Calculated properties

Q: What does DFT-PBEsol give for orthorhombic Zr3WRu2Si3 (zirconium tungsten ruthenium silicide) in Amm2 ((100) plane strained biaxially by +0.5%)?
A: The longest Ru–neighbour distance in the first coordination sphere is 3.030 angstrom and the εzz (z normal to the (100) plane) is -0.554 %.

Q: What does DFT (LDA) give for orthorhombic Ru-Cu-Al compound RuCu3Al8 in C222 ((010) plane strained biaxially by +2%)?
A: The longest Ru–neighbour distance in the first coordination sphere is 2.545 angstrom and the εzz (z normal to the (010) plane) is -2.080 %.

Task: estimate the DFT-PBE result for monoclinic W2TiRuO8 (tungsten titanium ruthenium oxide) in P2/m ((001) plane strained biaxially by +3%).
Answer: longest Ru–neighbour distance in the first coordination sphere 2.073 angstrom and εzz (z normal to the (001) plane) -3.812 %

Q: What does DFT (LDA) give for orthorhombic Ru2AsS in Pmm2?
A: The longest Ru–neighbour distance in the first coordination sphere is 2.934 angstrom.